## ordered Be2Zn3Se1.5S0.5Te3 (space group Pm)
revPBE results
remark: doubtful: it includes the strain energy of another functional's geometry
energy of mixing from Be2Zn3Se2Te3 and Be2Zn3S2Te3 in the Cm structure: 5.255 meV/atom

## ordered Be2Zn3Se0.5S1.5Te3 (space group Pm)
PBEsol results
remark: doubtful: it includes the strain energy of another functional's geometry
energy of mixing from Be2Zn3Se2Te3 and Be2Zn3S2Te3 in the Cm structure: -3.330 meV/atom